crystal & case & theory & remark & result \\
\hline
Cl_i defect in amorphous In-Ga-Zn oxide, cation ratio In:Ga:Zn = 1:4:1 & averaged over sites & DFT-HSE06 & a learned potential made the glass; not checked against measurements; a lower hop is often missed; one hop doesn't show how mobile it is & lowest single-hop migration barrier of Cl, charge -1 1.47 eV \\
amorphous In$_{2}$O$_{3}$ with an O vacancy & 3 In in the first coordination shell of the O site, averaged over 13 sites & DFT-HSE06 & a learned potential made the glass; not checked against measurements & E$_{a}$,min (single vacancy hop, q = +2) 0.70 eV \\